BC8 Sn, +2% strain applied along the [001] axis by LDA -> density of states within about 0.2 eV of the Fermi level 0.307 states/eV per atom
In₂SbBi (P4mm), +2.4% (110) biaxial strain by LDA (remark: doubtful) -> density of states within about 0.2 eV of the Fermi level 0.271 states/eV per atom, energy relative to the unstrained cell 6.047 meV/atom